gallium arsenide [F-43m], ordered substitutional alloy with Cd occupying 1/8 of the Ga sites, neutral Ga7CdAs8 supercell, space group F-43m, (111)[11-2] shear, all other stress components relaxed by r2SCAN → bond distance r_Ga–As (bond with the largest elongation, shear strain 0%) 2.484 Å, bond distance r_Ga–As (bond with the largest elongation, shear strain 1.4%) 2.485 Å, bond distance r_Ga–As (bond with the largest elongation, shear strain 3.5%) 2.488 Å, bond distance r_Ga–As (bond with the largest elongation, shear strain 7%) 2.493 Å, bond distance r_Ga–As (bond with the largest elongation, shear strain 10.5%) 2.500 Å, bond distance r_Ga–As (bond with the largest elongation, shear strain 14%) 2.508 Å